First-principles data

[PBEsol on HSE06 geometries] diamond cubic silicon, vacancy–bismuth complex (VSi–BiSi), charge -1, spin 1, about C3v symmetry, nucleus: Si with 4 Si at 2.36 Å, 3.91 Å from the atom with the most spin, mean of 3 alike (remark: the isotropic part lacks core polarization): Fermi-contact hyperfine coupling a for silicon-29 = -9.01 MHz, anisotropic part b of the silicon-29 hyperfine interaction (where A∥ = a + 2b) = -1.32 MHz
[r2SCAN on HSE06 geometries] 4H-silicon carbide, iridium interstitial (Ir_i), 4H polytype, charge +2, spin 1/2, about Cs symmetry, nucleus: Si with 4 C at 1.85 to 1.94 Å, 2.68 Å from the atom with the most spin (remark: this charge is never the stable one; sensitive to the k-mesh; the isotropic part lacks core polarization): Fermi-contact hyperfine coupling a for silicon-29 = -26.4 MHz, anisotropic part b of the silicon-29 hyperfine interaction (where A∥ = a + 2b) = -1.38 MHz